ordered ZnS0.5Se0.5 (P-4m2, #115) (+1.5% (100) biaxial strain) was studied in GGA-PBEsol, where its atomic volume equals 21.2 Å³ per atom.
Within rev-vdW-DF2, B3GaN3P (Pmm2, #25) (at 2 gigapascals) is found to have an atomic volume of 11.1 Å³ per atom.